Computed values

Task: estimate the DFT (r2SCAN) result for an In atom (with a share of the trapped electrons; neighbours O at 2.02, 2.20 and 2.24 Å; nearest metal In at 2.77 Å; 2.14 Å from the defect) at an O vacancy holding one H (charge -1; as H on metal; the missing O was bonded to 2 In and 1 Zn; nearest metals In at 2.1 Å, In at 2.1 Å, Zn at 2.2 Å, Zn at 2.7 Å and Zn at 3.6 Å) in low-density amorphous InGaZnO4 (4.75 g/cm³) (remark: not checked against measurements; a learned potential made the glass; metals trap two of the electrons, and in HSE06 such forms are almost never as stable as charge +1; without the cell's charged background, about 0.2 eV higher per unit of positive charge; with the core hole its sign may differ).
Answer: initial-state In 1s binding-energy shift (relative to its element's mean in the defect-free film) 0.46 eV and initial-state In 1s binding-energy shift (relative to the same atom without the defect) 0.36 eV